First-principles data

r2SCAN+rVV10//rev-vdW-DF2 run on surface step Al(CH3)3(ads) → Al(CH3)2(ads) + CH3(ads) on Al/Ir-terminated IrAl(110) with a preadsorbed CH2CHCH2 coverage of 2.9 nm⁻², slab area 1.02 × 10⁻¹⁴ cm² per cell (remark: the same calculation in rev-vdW-DF2 missed its lab check on clean surfaces' barriers; no saddle, as the path falls straight to the products) finished: maximum energy along the proposed path relative to the separately adsorbed products = 0.66 eV, highest energy on the proposed pathway, relative to the vapor-phase reactant = -1.71 eV
PBEsol run on a single Au adatom on monolayer 1T-HfSe2 (remark: the same calculation in r2SCAN+rVV10 missed its lab check on metal adatoms) finished: Ead, free-atom reference (negative for exothermic adsorption) = -2.071 eV
HSE06 on r2SCAN geometries run on amorphous In-Ga-Zn oxide (In:Ga:Zn = 3:2:1), O vacancy with one H 3.4 Å away (charge 0; as H on metal; the missing O was bonded to 1 Ga and 3 Zn; the metals nearest to the vacant site are Zn at 1.7 Å, Ga at 1.8 Å, Zn at 2.0 Å, In at 3.2 Å and Ga at 3.5 Å) (remark: not checked against measurements; a learned potential made the glass; this form is never the stable one in HSE06) finished: standard deviation of the full EPR spectrum due to In, Ga and H hyperfine splittings = 68.2 mT, second-moment width √M2 of the full In, Ga and H ESR hyperfine envelope omitting the nucleus with the largest share of M2 = 6.4 mT, participation ratio P of the spin distribution (~170-atom cell, whole cell = 1) = 0.037
r2SCAN on HSE06 geometries run on monoclinic ZrO2, Ge_Zr–La_Zr complex, charge 0, spin 1/2, about C1 symmetry, nucleus: O with 1 Ge at 1.87 Å, 1 O at 2.15 Å, 1 Zr at 2.17 Å and 1 La at 2.52 Å, 2.15 Å from the atom with the most spin (remark: a lower, rearranged state exists; in a test radical the isotropic part was over 25% off the all-electron value) finished: ¹⁷O isotropic hyperfine coupling constant = -78.0 MHz, electron–nuclear dipolar coupling constant T for ¹⁷O (A∥ = A_iso + 2T) = -65.7 MHz
PBEsol on r2SCAN geometries run on interstitial Cr in amorphous InGaZnO4, mean over the most stable site of each cell (remark: not checked against measurements; a learned potential made the glass; an electronic state is unsure) finished: transition level ε(4+/3+) measured from the VBM = 0.56 eV
PBEsol run on layered hexagonal (held flat) Al0.75Sc0.25N with O on 6.25% of anion sites and compensating vacancies on 2.08% of cation sites, pinned to the wurtzite polymorph's (0001) surface mesh, biaxial in-plane strain of +2%, cation disorder from a single Al35Sc12N45O3 SQS (remark: not checked against measurements) finished: ΔE vs. wurtzite film = 125.7 meV per formula unit
PBEsol run on bulk diffusion of O in fcc Ag (remark: the same calculation in r2SCAN missed its lab check) finished: relative energy of substitutional O, referenced to the most stable O state there = 0.25 eV, excess energy of O on an interstitial site over the most favorable O configuration there = 0.00 eV
PBEsol on HSE06 geometries run on zircon-type HfSiO4, La_Hf–La_Hf complex, charge 0, spin 1, about C1 symmetry, nucleus: La with 8 O at 2.26 to 2.48 Å, part of the defect, 4.83 Å from the atom with the most spin (remark: the defect's images may have set the spin's place; the isotropic part lacks core polarization) finished: ¹³⁹La isotropic hyperfine coupling constant = -5.43 MHz, b(¹³⁹La) (A∥ = a_iso + 2b) = 15.8 MHz
rev-vdW-DF2 run on β-Si3N4(0001) with 6.0 NH2/nm² and 6.0 NH/nm², band of the rock of CH3 bonded to C (mixed with the C-C stretch of CH3 bonded to C; 2 modes per cell) at the reacting site after the step N-H* + Ru(EtCp)(dmpd) → N-Ru(EtCp)* + Hdmpd (dmpd = 2,4-dimethylpentadienyl), computational cell 1.5 nm² in area (remark: not checked against measurements; the product may have lower forms) finished: infrared intensity I⊥ (per cell, field perpendicular to the surface plane) = 0.2 km/mol
r2SCAN-D4//ωB97X-D3(BJ) run on gas-phase dissociative electron attachment e⁻ + Ti(OMe)3(OSiMe3) → Ti(OMe)3 + OSiMe3⁻ (remark: not checked against measurements) finished: thermodynamic threshold (T = 0 K) = 2.11 eV
r2SCAN-D4//ωB97X-D3(BJ) run on gas-phase ion-pair formation e⁻ + Ti(NHtBu)(OMe)3 → Ti(NHtBu)(OMe)2⁺ + OCH3⁻ + e⁻ (remark: not checked against measurements) finished: thermodynamic threshold (T = 0 K) = 8.75 eV
r2SCAN run on cobalt silicide (CoSi2) (space group Fm-3m, no. 225), B_i, ground-state site, B displaces host Co from its site, 8-fold Si coordination, ejected Co off the lattice (remark: rough, from a coarse k-mesh) finished: relaxation volume = -1.9 Å³